Calculated properties

crystal	space group	system	theory	remark	V/N [Å³ per atom]
In2Al4P3Sb3	P3m1, trigonal	(11-20) biaxial strain, ε = -3%	MACE-MPA-0 (machine-learned potential)	-	25.8
K3GeSe3	C2/m, monoclinic	-	PET-MAD-S 1.6 (machine-learned potential)	-	31.7
Fe2BiSbO8	Immm, orthorhombic	-	HISS	not the ground state	11.3
Mo2PtNi	Pmm2	-	PBEsol	-	13.9
Mg4Mn4SiGe3	I4mm	-	SevenNet-0 (machine-learned potential)	-	15.9
Cs2CaCd2S4	C2/m, monoclinic	+1.2% [100] uniaxial strain	MACE-MPA-0 (machine-learned potential)	-	30.5
YScIn2N4	R-3m, rhombohedral	at 10 GPa	PBEsol	-	12.0
ordered Sn0.25Si0.75	R3m, rhombohedral	-	LDA	-	23.1